Relaxed structures from a DFT study of In on Si's site at the Si core of the 90° Shockley partial in SiC (F-43m)

They can include metastable forms and reference structures, such as a clean host or a free molecule. Learned potentials proposed many of the starting structures, and made any amorphous part.

The defect in the dipole's cell (C288InSi287, net moment 1 μB), relaxed in r2SCAN:
576
Lattice="15.0888 -15.1411 0.0158 16.9147 15.1411 -0.0209 0 0 12.3218" pbc="T T T"
C 12.056 -10.419 0.009
Si 13.837 -9.78 0.009
C 8.447 -7.881 0.017
C 13.827 -7.886 0.007
Si 15.61 -7.254 0.006
C 15.651 -5.364 0.006
C 20.929 -5.377 0.006
Si 22.701 -4.783 0.023
Si 6.574 -4.69 0.013
Si 17.436 -4.732 0.004
C 6.315 -2.852 0.013
C 22.755 -2.898 0.024
C 27.843 -2.917 0.007
C 12.216 -2.828 0.001
C 17.546 -2.844 0.002
Si 2.862 -2.201 0.01
Si 14.043 -2.204 0.003
C 2.625 -0.305 0.018
C 14.292 -0.316 0.004
Si 6.002 0.418 0.028
C 16.275 2.21 -0.002
C 27.268 2.157 0.004
C 11.063 2.339 -0.006
Si 18.078 2.841 -0.005
Si 29.043 2.828 -0.008
Si 12.82 2.894 0.001
C 18.149 4.73 0.001
C 23.55 4.683 0.028
C 12.864 4.762 0.006
Si 25.353 5.334 0.004
Si 9.342 5.395 -0.009
Si 14.628 5.376 0.003
Si 19.946 5.351 0.005
C 9.339 7.247 -0.002
C 19.958 7.244 0.002
C 14.633 7.254 0.006
Si 11.104 7.855 0.02
Si 16.398 7.886 0
Si 21.747 7.879 0.007
C 11.081 9.716 0.047
C 16.358 9.773 -0.005
C 21.711 9.764 -0.003
Si 12.826 10.356 0.005
Si 18.122 10.407 -0.007
C 18.018 12.299 -0.017
Si 14.467 12.907 -0.019
Si 10.906 0.483 0.137
Si 23.544 2.759 0.065
Si 24.524 -2.322 0.17
C 25.057 -0.499 0.606
Si 8.782 0.544 1.182
C 26.59 -0.493 1.315
C 13.052 -12.938 1.544
Si 14.812 -12.296 1.548
C 14.739 -10.408 1.547
C 20.024 -10.351 1.535
Si 16.505 -9.77 1.547
C 11.136 -7.894 1.549
C 16.494 -7.884 1.545
C 21.775 -7.874 1.539
Si 12.933 -7.257 1.549
Si 18.262 -7.247 1.544
C 18.296 -5.367 1.544
C 7.56 -5.288 1.546
Si 9.411 -4.688 1.544
Si 14.779 -4.731 1.548
Si 20.069 -4.749 1.546
C 20.154 -2.866 1.54
Si 16.704 -2.205 1.54
C 22.173 -0.38 1.489
C 16.937 -0.318 1.527
Si 18.762 0.312 1.499
Si 30.172 0.311 1.507
C 3.251 2.234 1.533
C 13.644 2.216 1.542
C 18.96 2.2 1.529
C 8.451 2.355 1.482
Si 15.423 2.848 1.541
Si 20.795 2.806 1.534
Si 4.966 2.925 1.522
Si 10.202 2.957 1.53
C 15.493 4.735 1.543
C 20.846 4.71 1.543
C 26.245 4.666 1.539
C 10.222 4.804 1.539
Si 6.692 5.413 1.511
Si 11.99 5.384 1.546
Si 17.273 5.366 1.541
C 17.286 7.257 1.541
C 22.669 7.252 1.549
Si 13.747 7.874 1.547
Si 19.067 7.888 1.54
C 13.711 9.749 1.549
C 19.031 9.783 1.536
Si 15.46 10.394 1.536
Si 20.811 10.427 1.535
C 15.365 12.28 1.523
Si 17.102 12.928 1.523
C 16.888 14.821 1.512
Si 11.134 -9.807 1.551
Si 23.546 -7.288 1.551
Si 7.549 -7.223 1.558
C 12.976 -5.357 1.551
C 23.543 -5.442 1.559
Si 25.292 -4.836 1.625
C 3.779 -2.814 1.572
C 9.585 -2.829 1.636
C 14.893 -2.838 1.551
Si 21.927 -2.269 1.554
Si 26.965 -2.329 1.554
Si 5.561 -2.154 1.564
Si 11.379 -2.187 1.563
C 5.305 -0.25 1.61
C 11.752 -0.31 1.594
Si 3.467 0.347 1.567
Si 13.497 0.323 1.56
Si 26.269 2.729 1.551
Si 22.655 5.331 1.567
C 11.989 7.246 1.557
C 25.263 -2.993 1.715
C 24.384 2.108 1.656
Si 23.921 0.235 1.869
C 9.091 -0.273 2.895
Si 8.647 -2.122 3.045
C 29.277 -0.337 3.008
Si 21.341 0.271 3.019
Si 27.4 0.265 2.962
Si 7.573 2.964 3.02
C 7.575 4.815 3.047
C 15.71 -12.927 3.088
Si 17.457 -12.283 3.091
C 12.053 -10.427 3.088
C 17.393 -10.4 3.087
Si 13.835 -9.785 3.087
Si 19.145 -9.751 3.083
C 8.446 -7.886 3.097
C 13.828 -7.891 3.087
C 19.131 -7.882 3.084
Si 15.61 -7.257 3.085
Si 20.894 -7.267 3.081
Si 10.248 -7.249 3.096
C 15.653 -5.367 3.086
C 20.905 -5.412 3.085
C 10.282 -5.344 3.098
Si 22.671 -4.842 3.092
Si 12.099 -4.715 3.099
Si 17.437 -4.733 3.084
Si 6.658 -4.632 3.088
C 22.678 -3.017 3.089
C 27.846 -2.903 3.102
C 12.219 -2.815 3.123
C 17.543 -2.846 3.082
C 6.648 -2.667 3.081
Si 2.844 -2.202 3.093
Si 14.048 -2.199 3.103
Si 19.331 -2.221 3.078
C 2.608 -0.307 3.086
C 14.298 -0.311 3.115
C 19.547 -0.333 3.057
Si 0.814 0.323 3.069
Si 10.862 0.344 3.092
Si 16.105 0.323 3.087
C 11.014 2.238 3.062
C 16.284 2.211 3.079
C 21.658 2.158 3.097
C 27.243 2.162 3.064
C 5.818 2.36 3.064
Si 18.086 2.841 3.074
Si 29.032 2.817 3.059
Si 12.789 2.854 3.077
C 12.845 4.735 3.084
C 18.158 4.735 3.078
C 23.546 4.681 3.129
Si 25.353 5.329 3.086
Si 9.341 5.405 3.075
Si 14.617 5.362 3.083
Si 19.956 5.359 3.082
C 14.626 7.243 3.085
C 9.337 7.256 3.083
C 19.976 7.264 3.079
Si 11.107 7.849 3.102
Si 16.394 7.881 3.081
Si 21.773 7.907 3.083
C 11.09 9.7 3.129
C 16.354 9.768 3.077
C 21.762 9.831 3.074
Si 12.825 10.358 3.094
Si 18.118 10.404 3.074
C 18.008 12.293 3.07
Si 14.461 12.915 3.055
Si 6.001 0.505 3.203
Si 23.533 2.759 3.185
Si 24.358 -2.346 3.267
C 23.846 -0.512 3.731
Si 8.097 0.512 4.242
C 22.306 -0.5 4.404
C 26.733 -0.381 4.546
C 8.432 2.323 4.549
C 13.037 -12.942 4.621
Si 14.805 -12.302 4.626
C 14.735 -10.413 4.628
C 20.026 -10.359 4.63
Si 11.154 -9.79 4.632
Si 16.502 -9.773 4.626
C 11.15 -7.89 4.631
C 16.491 -7.888 4.626
C 21.776 -7.873 4.622
Si 12.942 -7.257 4.629
Si 18.259 -7.251 4.623
Si 23.546 -7.279 4.638
Si 7.548 -7.231 4.636
C 12.988 -5.362 4.63
C 18.292 -5.374 4.625
C 23.544 -5.426 4.645
C 7.554 -5.299 4.632
Si 20.064 -4.763 4.623
Si 9.376 -4.671 4.629
Si 14.787 -4.733 4.628
C 20.141 -2.89 4.621
C 3.803 -2.83 4.622
C 14.908 -2.844 4.633
C 9.415 -2.735 4.649
Si 21.91 -2.326 4.611
Si 26.958 -2.272 4.631
Si 16.711 -2.205 4.626
Si 5.578 -2.149 4.618
C 16.939 -0.318 4.624
Si 3.41 0.335 4.638
Si 13.435 0.338 4.649
Si 18.743 0.317 4.604
Si 30.148 0.307 4.569
C 3.25 2.23 4.618
C 13.634 2.22 4.622
C 18.948 2.206 4.618
Si 15.422 2.846 4.618
Si 20.775 2.821 4.621
Si 26.339 2.807 4.637
Si 4.973 2.914 4.614
Si 10.19 2.902 4.597
C 15.491 4.734 4.622
C 20.839 4.721 4.627
C 26.281 4.709 4.622
C 10.213 4.768 4.609
Si 22.648 5.343 4.649
Si 6.694 5.41 4.594
Si 11.982 5.37 4.626
Si 17.274 5.365 4.619
C 11.985 7.235 4.639
C 17.288 7.255 4.62
C 22.666 7.261 4.63
Si 13.746 7.866 4.627
Si 19.07 7.886 4.619
C 13.713 9.74 4.628
C 19.035 9.78 4.613
Si 15.458 10.395 4.616
Si 20.815 10.422 4.611
C 15.361 12.284 4.603
Si 17.1 12.929 4.603
C 16.881 14.822 4.582
Si 25.3 -4.825 4.684
C 25.277 -2.974 4.739
Si 11.312 -2.162 4.658
C 5.155 -0.282 4.671
C 11.574 -0.271 4.697
C 24.557 2.142 4.741
Si 24.988 0.26 4.953
C 7.817 -0.281 5.962
Si 21.515 0.262 6.048
Si 8.329 -2.142 6.098
C 19.637 -0.336 6.103
C 29.357 -0.341 6.125
Si 27.565 0.263 6.081
C 21.69 2.16 6.138
C 5.87 2.259 6.138
Si 7.583 2.941 6.096
C 7.575 4.795 6.127
Si 9.342 5.39 6.147
C 18.026 12.298 6.144
Si 14.464 12.906 6.142
C 15.707 -12.928 6.168
Si 17.454 -12.283 6.166
C 12.058 -10.425 6.171
C 17.394 -10.397 6.167
Si 13.838 -9.784 6.17
Si 19.145 -9.739 6.161
C 8.446 -7.882 6.178
C 13.831 -7.891 6.168
C 19.138 -7.867 6.164
Si 15.613 -7.257 6.167
Si 10.248 -7.247 6.166
Si 20.905 -7.248 6.162
C 15.657 -5.367 6.167
C 20.929 -5.377 6.167
C 10.282 -5.334 6.155
Si 22.701 -4.783 6.183
Si 6.606 -4.696 6.171
Si 12.101 -4.722 6.165
Si 17.44 -4.733 6.165
C 22.755 -2.898 6.185
C 27.841 -2.918 6.168
C 6.526 -2.802 6.165
C 12.21 -2.827 6.167
C 17.554 -2.844 6.163
Si 2.872 -2.2 6.168
Si 14.047 -2.203 6.167
Si 19.346 -2.219 6.154
C 2.608 -0.31 6.184
C 14.286 -0.315 6.171
Si 0.802 0.321 6.16
Si 16.091 0.323 6.156
Si 6.042 0.363 6.158
C 16.276 2.211 6.16
C 27.267 2.156 6.166
C 11.066 2.343 6.154
Si 18.079 2.843 6.156
Si 23.544 2.759 6.226
Si 29.043 2.824 6.153
Si 12.821 2.897 6.161
C 18.152 4.734 6.162
C 23.55 4.684 6.189
C 12.864 4.763 6.167
Si 25.353 5.332 6.165
Si 14.628 5.377 6.164
Si 19.95 5.356 6.166
C 9.338 7.244 6.158
C 14.634 7.254 6.167
C 19.966 7.254 6.163
Si 11.103 7.852 6.18
Si 16.399 7.887 6.16
Si 21.758 7.889 6.167
C 11.08 9.715 6.208
C 16.36 9.774 6.156
C 21.732 9.791 6.157
Si 12.825 10.354 6.166
Si 18.126 10.408 6.153
Si 24.524 -2.322 6.331
Si 10.907 0.498 6.296
C 25.056 -0.499 6.766
Si 8.796 0.517 7.321
C 26.589 -0.494 7.477
C 9.412 -2.723 7.596
C 8.445 2.329 7.621
C 13.052 -12.939 7.706
Si 14.811 -12.297 7.708
C 14.739 -10.409 7.709
C 20.03 -10.365 7.691
Si 11.135 -9.812 7.71
Si 16.504 -9.77 7.706
C 11.14 -7.903 7.703
C 16.495 -7.885 7.706
C 21.774 -7.876 7.698
Si 12.937 -7.262 7.707
Si 23.546 -7.29 7.711
Si 7.549 -7.23 7.721
Si 18.262 -7.247 7.705
C 12.983 -5.363 7.704
C 18.298 -5.367 7.705
C 23.542 -5.443 7.72
C 7.554 -5.296 7.709
Si 9.377 -4.666 7.671
Si 14.784 -4.733 7.705
Si 20.07 -4.749 7.707
C 20.156 -2.866 7.702
C 3.82 -2.813 7.714
C 14.904 -2.84 7.704
Si 21.928 -2.269 7.715
Si 26.963 -2.329 7.715
Si 5.612 -2.159 7.73
Si 11.349 -2.162 7.69
Si 16.71 -2.205 7.698
C 22.173 -0.38 7.65
C 16.939 -0.318 7.687
Si 3.458 0.346 7.71
Si 13.491 0.329 7.726
Si 18.763 0.313 7.659
Si 30.169 0.31 7.67
C 3.26 2.231 7.69
C 13.642 2.219 7.704
C 18.96 2.201 7.689
Si 26.268 2.727 7.712
Si 15.423 2.849 7.702
Si 20.795 2.807 7.694
Si 4.98 2.909 7.663
Si 10.199 2.952 7.684
C 15.493 4.736 7.704
C 20.846 4.711 7.704
C 26.245 4.665 7.699
C 10.217 4.798 7.7
Si 22.655 5.331 7.728
Si 6.694 5.411 7.665
Si 11.988 5.382 7.706
Si 17.274 5.368 7.702
C 11.987 7.244 7.718
C 17.289 7.259 7.702
C 22.669 7.254 7.71
Si 13.746 7.873 7.708
Si 19.071 7.891 7.701
C 13.711 9.749 7.709
C 19.038 9.787 7.696
Si 15.459 10.394 7.696
Si 20.821 10.429 7.696
C 15.364 12.279 7.682
Si 17.101 12.928 7.68
C 16.883 14.82 7.675
Si 25.291 -4.837 7.786
C 5.326 -0.264 7.753
C 11.73 -0.298 7.76
C 24.384 2.108 7.817
C 25.262 -2.994 7.876
Si 23.921 0.234 8.03
C 9.021 -0.256 9.086
Si 27.4 0.265 9.123
C 15.713 -12.926 9.246
Si 17.459 -12.28 9.247
C 12.053 -10.427 9.249
C 17.394 -10.399 9.245
Si 13.835 -9.785 9.248
Si 19.146 -9.753 9.238
C 13.829 -7.892 9.247
C 19.132 -7.883 9.242
Si 15.611 -7.257 9.246
Si 20.895 -7.268 9.241
Si 10.248 -7.247 9.236
C 15.654 -5.368 9.246
C 20.906 -5.412 9.246
C 10.28 -5.34 9.212
Si 12.099 -4.716 9.24
Si 17.437 -4.733 9.244
C 12.22 -2.815 9.235
C 17.544 -2.847 9.242
Si 2.849 -2.203 9.241
Si 14.049 -2.2 9.242
Si 19.331 -2.221 9.239
Si 8.621 -2.128 9.178
C 2.618 -0.306 9.239
C 19.548 -0.333 9.218
C 29.276 -0.338 9.17
Si 0.814 0.324 9.226
Si 16.105 0.323 9.246
Si 21.342 0.271 9.18
C 11.008 2.244 9.224
C 16.283 2.211 9.239
C 27.243 2.162 9.225
C 5.829 2.349 9.224
Si 18.086 2.841 9.235
Si 29.032 2.817 9.22
Si 12.789 2.856 9.239
Si 7.584 2.969 9.163
C 12.843 4.736 9.246
C 18.157 4.735 9.239
C 7.574 4.814 9.201
Si 25.353 5.329 9.248
Si 9.342 5.406 9.235
Si 14.617 5.363 9.243
Si 19.956 5.359 9.244
C 14.626 7.244 9.246
C 9.337 7.257 9.244
C 19.976 7.264 9.241
Si 16.394 7.881 9.241
Si 21.772 7.906 9.248
C 16.355 9.769 9.236
C 21.761 9.829 9.238
Si 18.119 10.405 9.233
C 18.011 12.295 9.218
Si 14.461 12.915 9.215
C 8.446 -7.885 9.257
Si 22.671 -4.842 9.253
Si 6.656 -4.64 9.259
C 22.678 -3.017 9.251
C 27.846 -2.904 9.262
C 6.644 -2.677 9.261
C 14.297 -0.311 9.27
Si 10.85 0.361 9.264
Si 5.944 0.51 9.322
C 21.658 2.158 9.257
Si 23.533 2.759 9.346
C 23.546 4.681 9.289
Si 11.107 7.849 9.263
C 11.09 9.7 9.29
Si 12.825 10.358 9.255
Si 24.358 -2.346 9.428
C 23.846 -0.512 9.892
Si 8.145 0.57 10.494
C 9.562 -2.818 10.611
C 22.306 -0.5 10.565
C 26.733 -0.38 10.708
Si 30.15 0.308 10.729
C 8.434 2.367 10.703
C 16.886 14.823 10.74
C 13.038 -12.941 10.782
Si 14.806 -12.3 10.786
C 14.735 -10.411 10.788
C 20.027 -10.353 10.784
Si 11.152 -9.784 10.79
Si 16.502 -9.772 10.787
C 11.146 -7.881 10.783
C 16.491 -7.887 10.787
C 21.777 -7.873 10.782
Si 12.939 -7.252 10.786
Si 18.259 -7.251 10.783
Si 23.547 -7.278 10.8
Si 7.548 -7.225 10.8
C 12.982 -5.358 10.782
C 18.291 -5.374 10.785
C 23.545 -5.425 10.806
C 7.557 -5.292 10.796
Si 20.063 -4.763 10.784
Si 25.301 -4.824 10.845
Si 9.403 -4.682 10.757
Si 14.783 -4.731 10.785
C 20.14 -2.89 10.782
C 3.77 -2.827 10.768
C 14.9 -2.842 10.784
Si 21.91 -2.326 10.773
Si 26.959 -2.272 10.792
Si 5.543 -2.169 10.793
Si 11.338 -2.186 10.779
Si 16.706 -2.205 10.783
C 5.19 -0.274 10.818
C 11.571 -0.281 10.848
C 16.94 -0.319 10.782
Si 3.412 0.35 10.787
Si 13.436 0.335 10.807
Si 18.743 0.316 10.764
C 3.251 2.237 10.774
C 13.632 2.219 10.782
C 18.948 2.205 10.778
Si 15.421 2.845 10.779
Si 20.775 2.821 10.782
Si 26.339 2.808 10.798
Si 4.971 2.928 10.784
Si 10.2 2.92 10.762
C 15.49 4.733 10.782
C 20.839 4.72 10.788
C 26.28 4.711 10.783
C 10.216 4.778 10.773
Si 22.648 5.342 10.81
Si 6.696 5.411 10.756
Si 11.985 5.375 10.789
Si 17.272 5.363 10.78
C 11.986 7.239 10.8
C 17.285 7.254 10.781
C 22.665 7.259 10.792
Si 13.747 7.868 10.788
Si 19.067 7.884 10.781
C 13.714 9.742 10.788
C 19.029 9.778 10.773
Si 15.459 10.395 10.776
Si 20.808 10.419 10.776
C 15.364 12.285 10.761
Si 17.103 12.93 10.759
C 25.278 -2.973 10.901
C 24.557 2.142 10.902
Si 24.988 0.261 11.115
C 7.736 -0.083 12.152
Si 21.514 0.262 12.21
Si 27.566 0.264 12.241
C 15.707 -12.927 12.327
Si 17.453 -12.281 12.332
C 17.395 -10.395 12.327
Si 19.145 -9.735 12.323
C 19.138 -7.865 12.323
Si 10.248 -7.243 12.325
Si 20.906 -7.248 12.323
C 10.286 -5.338 12.313
Si 12.101 -4.72 12.324
In 8.368 -2.159 12.283
Si 19.341 -2.219 12.314
C 19.635 -0.336 12.264
C 29.359 -0.34 12.285
Si 0.809 0.323 12.317
Si 16.092 0.321 12.314
C 21.69 2.159 12.299
C 5.845 2.299 12.31
Si 7.576 2.95 12.276
C 7.574 4.804 12.292
